PBEsol on rescaled r²SCAN geometries gives the Mo-S pair (Mo on Cu's site and S on Cu's site) in cubic Cu (space group Fm-3m) (108 atoms in the defect-free supercell) (remark: not checked against measurements; the interaction reaches far, so further shells and periodic images may matter; only an order of magnitude, with no vibrational entropy) a log10 of the equilibrium pairing constant (the pairs' concentration over the product of the lone atoms', all per host atom, in dilute solution at 100 °C) of 5.7 and a log10 of the equilibrium pairing constant (the pairs' concentration over the product of the lone atoms', all per host atom, in dilute solution at 400 °C) of 3.6.
r2SCAN meta-GGA gives the O-S pair (interstitial O and S off-centre on a vacant Al site) in cubic Al (space group Fm-3m) (108 atoms in the defect-free supercell) (remark: not checked against measurements; may include binding to the vacancy beside S; only an order of magnitude, with no vibrational entropy) a log10 of the equilibrium pairing constant (the pairs' concentration over the product of the lone atoms', all per host atom, in dilute solution at 100 °C) of 5.0 and a log10 of the equilibrium pairing constant (the pairs' concentration over the product of the lone atoms', all per host atom, in dilute solution at 400 °C) of 3.0.